HSE06 + spin-orbit coupling predicts that Zn0.4375Cd0.5625Se/MgSe on InP(001) has a CBO (second layer relative to the first layer) of 1.00 eV, a VBO (first layer relative to the second layer) of 0.837 eV, a computed energy gap of the first layer of 1.68 eV and a computed energy gap of the second layer of 3.52 eV.
r²SCAN+rVV10 with HSE06 band edges gives hexagonal BN(0001) on a CaUO<sub>4</sub>(01-12) substrate a VBO (film relative to the substrate) of 1.62 eV and a CBO (film relative to the substrate) of 3.55 eV.